Calculated properties

[r2SCAN on HSE06 geometries] α-gallium(III) nitride, P–Mn defect pair (PN–MnGa), charge 0, spin 2, about C3v symmetry, nucleus: Ga with 4 N at 1.94 to 2.01 Å, 4.65 Å from the atom with the most spin (remark: the isotropic part lacks core polarization; in a test radical the isotropic part was over 25% off the all-electron value): isotropic ⁶⁹Ga hyperfine coupling a = 3.88 MHz, axial ⁶⁹Ga hyperfine coupling b (A∥ = a + 2b) = 0.28 MHz